Formula & Space group & Theory & Energy of formation [eV per atom] \\
\hline
Ni6Pt2Co3Fe & Immm & PET-OMat-S (machine-learned potential) & -0.06 \\